Computed values

* Ti2Be3Ge in P63/mmc, (20-23) surface: DFT (r2SCAN) surface energy 2.18 J/m2
* orthorhombic YW2O6(111) surface in Pmc2_1, orthorhombic: DFT (r2SCAN) surface energy 1.30 J/m2
* tetragonal AgMgBeAlTe4(101) surface in I-4, tetragonal: DFT (r2SCAN) surface energy 0.41 J/m2
* La2Si2N4S in P21, (001) surface: DFT (PBEsol) surface energy 0.98 J/m2
* Cs2NiTe2 in Pbam, (601) surface, no spin: r2SCAN+rVV10 surface energy 0.38 J/m2
* Ag2CdSiTe4 in I-4, (102) surface: DFT (r2SCAN) surface energy 0.33 J/m2
* Ge3As4 in Pnma, (110) surface: DFT (r2SCAN) surface energy 0.39 J/m2
* monoclinic CuB3SeS3(101) surface in C2/m, monoclinic: DFT (r2SCAN) surface energy 0.48 J/m2
* monoclinic Th2Te5(100) surface in C2/m, monoclinic: r2SCAN+D4 surface energy 0.13 J/m2
* Ta2OsAl3 in P63/mmc, (10-10) surface: DFT (PBEsol) surface energy 2.04 J/m2
* ZnBe2Te3 in Cc, (33-1) surface: DFT (r2SCAN) surface energy 0.39 J/m2
* orthorhombic BeGeN2(010) surface in Pna2_1, orthorhombic: DFT (r2SCAN) surface energy 2.13 J/m2
* orthorhombic FeAlO2(OH)2(120) surface in Pmn2_1, orthorhombic: r2SCAN+rVV10 surface energy 1.16 J/m2
* cubic LuOF(331) surface in F-43m, cubic: DFT (r2SCAN) surface energy 1.09 J/m2
* hexagonal Sr2SnO4(10-11) surface in P-62m, hexagonal: DFT (r2SCAN) surface energy 1.20 J/m2
* ScAl7N8 in Cm, (021) surface: DFT (r2SCAN) surface energy 2.13 J/m2
* orthorhombic Pb3Ce4Zr3O20(101) surface in Pmm2, orthorhombic: DFT (r2SCAN) surface energy 0.90 J/m2
* tetragonal ThPa2Te2(107) surface in I4/mmm, tetragonal: r2SCAN+rVV10 surface energy 1.00 J/m2
* rhombohedral Ag3Au3Ta2Te8(01-12) surface in R3m, rhombohedral: r2SCAN+rVV10 surface energy 0.44 J/m2
* monoclinic Mg3N2(10-1) surface in C2/m, monoclinic: DFT (r2SCAN) surface energy 1.26 J/m2
* triclinic (C2H6)(CH4)(HCl)2(PCl2F) in P1, triclinic, (112) surface: r2SCAN+rVV10 surface energy 0.08 J/m2
* tetragonal Sc5PS4(310) surface in I4/m, tetragonal: DFT (r2SCAN) surface energy 0.70 J/m2
* monoclinic ordered Cd0.375Zn0.625Br2(10-1) surface in P2/m, monoclinic: r2SCAN+rVV10 surface energy 0.17 J/m2
* cubic Ga4ON3(110) surface in P-43m, cubic: DFT (r2SCAN) surface energy 0.58 J/m2